DFT results

With SG4, we obtain for lithium niobate-type magnesium metatitanate a harmonic mean of the directional hole effective masses of 1.905 mₑ.

Calculations on TaVSn [Imma] (same cell size and shape as TaVGa) with HSE yield a theoretical VBM–CBM gap of 0.00 eV.

With GGA-PBEsol, we obtain for ordered Ga₀.₇₅Al₀.₂₅Sb [P-43m] (external pressure of 2 GPa) a softest optical mode frequency at q = 0 (negative if unstable) of 42.64 cm^-1, a directionally averaged lattice thermal conductivity κL at 300 K of 28.38 W/m·K and an isotopically pure lattice thermal conductivity κ_pure at 300 K, averaged over x, y and z of 29.11 W/m·K.

With r²SCAN, we obtain for SrSn2Br5Cl [Cm] (remark: doubtful) a harmonic mean of the directional hole effective masses of 1.793 mₑ.

Calculations on boron monophosphide (BP) [P-6m2] with TM yield a D(E) averaged from about 0.2 eV below to about 0.2 eV above EF of 0.300 states/eV per atom, an average Fermi velocity of 14.59 10⁵ m/s and a relative energy vs. the sphalerite-type polymorph of 1208 meV atom⁻¹.

Calculations on GaBNAs [P-6m2] (external pressure of 0.5 GPa) with MS-PBEl yield a theoretical VBM–CBM gap of 0.15 eV.

Calculations on ordered In₂S₀.₅Se₀.₅ [C2/m] ((001) plane strained biaxially by +2%, remaining dimensions unchanged) with r²SCAN yield a theoretical VBM–CBM gap of 0.00 eV.

Calculations on Zr₅TiO₆ [P-6] with GGA-PBEsol yield a bulk modulus B0 of 215 GPa.

Calculations on cadmium metastannate (CdSnO₃) [P2₁/m] (-2.25% uniaxial deformation along [010], cell otherwise fixed) with r²SCAN+D3(BJ) yield a static εr of 9.0.

Calculations on Ti₃Ge [Pm-3n] with GGA-PBEsol yield a Voigt-Reuss-Hill Poisson ratio ν_VRH of 0.308, a vL (polycrystal) of 6.075 km s⁻¹, an isotropic aggregate VS of 3.201 km s⁻¹ and a θD from elastic constants of 427.5 K.

With HSE, we obtain for CsLi₂F₃ [Immm] (same cell size and shape as RbLi₂F₃) a theoretical VBM–CBM gap of 9.12 eV.

With HSE, we obtain for ordered LiMgSb₀.₅P₀.₅ [P4mm] a theoretical minimum direct energy gap of 1.385 eV.

With r²SCAN+D3(BJ), we obtain for SrN₃Br [P2₁/m] a cell volume per atom of 18.0 A^3/atom.

Calculations on Fe₂RuAl₃ [P4/mmm] with GGA-PBEsol yield a bulk modulus B0 of 191 GPa.

Calculations on Pd₉Mg₂Cd [P-3m1] with SevenNet-0 (machine-learned potential) yield a softest optical mode frequency at q = 0 (negative if unstable) of 53.53 cm^-1.

With GGA-PBEsol, we obtain for BaSrAgBi [F-43m] a ΔEf of -0.64 eV per atom.

With GGA-PBEsol, we obtain for BaCaGa [I4mm] an elastic tensor component C13 of 15.06 GPa, an elastic tensor component C33 of 27.95 GPa, an elastic tensor component C44 of 13.89 GPa, an orientationally averaged unscreened plasma frequency of 3.479 eV, an in-plane Drude plasma frequency of 3.811 eV and an intraband plasma frequency ωp (E ∥ c) of 2.693 eV.

Calculations on CdGaBiTe [R3m] with PET-OMAD-S (machine-learned potential) yield an elastic tensor component C44 of 14.31 GPa, a Voigt-Reuss-Hill Poisson ratio ν_VRH of 0.321, a vL (polycrystal) of 3.077 km s⁻¹, an isotropic aggregate VS of 1.580 km s⁻¹ and a θD from elastic constants of 164.5 K.

With r²SCAN, we obtain for Zn₂SnTe₃Se [Cm] a cell volume per atom of 30.6 A^3/atom.

Calculations on ordered HfRhAs₀.₅P₀.₅ [P-4m2] with optB88-vdW yield a bulk modulus B0 of 157 GPa.

Calculations on vacancy-ordered double perovskite rubidium hexachlorostannate(IV) (uniaxial strain ∥ [001]: -2%) with GGA-PBEsol yield an E_strain of 0.478 meV atom⁻¹ and a uniaxial stress (tension positive) of -0.258 GPa.

Calculations on ordered Cd₀.₂₅Zn₀.₇₅S₀.₅Se₀.₅ [P3m1] with M11-L yield a conduction-band effective mass of 0.16 mₑ.

With r²SCAN+D4, we obtain for Ba₄BiTe₂Br [I4/mmm] (remark: without LO-TO splitting) a highest optical phonon frequency at Γ of 105 cm^-1.

With HSE, we obtain for ordered MgHf₀.₅Ti₀.₅N₂ [P2/m] a theoretical VBM–CBM gap of 1.61 eV.

Calculations on MnCoPtNi [Pmmm] ((001) plane strained biaxially by +1.5%, remaining dimensions unchanged) with r²SCAN+rVV10 yield a net spin moment of 1.74 Bohr magnetons per atom.

With GGA-PBEsol, we obtain for Pb6SiO8 [F-43m] a mean electronic dielectric constant ε∞ of 5.296, a n∞ (orientational average) of 2.301 and a Δn (ne − no) of 0.000.

With HSE, we obtain for Ba3SrTaNbSe9 [P3m1] a crystal density of 5.241 g/cm³, a mean NN distance of 2.707 angstrom, a lattice parameter a of 7.253 angstrom, a lattice parameter c of 10.32 angstrom and a mean first-shell distance at the Se site of 2.588 angstrom.

Calculations on nickel thiogallate (NiGa₂S₄) [C2/m] with r²SCAN+rVV10 yield a cell volume per atom of 19.4 A^3/atom.

With GGA-PBEsol, we obtain for Y₄S₂TeSeH₄ [C2/m] a harmonic mean of the directional hole effective masses of 0.211 mₑ, a Voigt–Reuss–Hill shear modulus of 68.96 GPa, a modulus of elasticity (Hill average) of 164.5 GPa, a Voigt-Reuss-Hill Poisson ratio ν_VRH of 0.193 and a vL (polycrystal) of 5.766 km s⁻¹.

With HSE, we obtain for Sr₂SeF₂ [I4/mmm] (remark: doubtful: it includes the strain energy of another functional's geometry) a ΔEf of -3.30 eV per atom.

Calculations on CuHfN2 [I41/amd] with GGA-PBEsol yield a softest optical mode frequency at q = 0 (negative if unstable) of 85.82 cm^-1.

Calculations on FrPtH [Cmcm] with GGA-PBEsol (remark: without LO-TO splitting) yield a highest optical phonon frequency at Γ of 1615 cm^-1.